Simulation summary

Within r2SCAN, La3CuSiS7 (P63) (at 300 K) is found to have a cubic forces at classical thermal displacements percent of harmonic of 17, a four phonon percent of heat carrying phonons scattering of 4 and a tunnelling percent of conductivity of 6.
Within r2SCAN, Sr₂CuO₂F (R-3m) is found to have a static dielectric constant of 9.5.
β-VO(PO₄) (Pnma) was studied in r2SCAN, where its electron Frohlich coupling equals 4.55, its hole Frohlich coupling equals 3.33, its hole polaron binding equals 320 meV and its mean longitudinal polar phonon equals 92 meV.
Within r2SCAN, V₉S₈ (P1) (absolute temperature 600 K) is found to have a lattice thermal conductivity within one 100 nm grain (a) of 3.4 W/(m K), a lattice thermal conductivity within one 100 nm grain (b) of 2.1 W/(m K) and a lattice thermal conductivity within one 100 nm grain (c) of 3.1 W/(m K).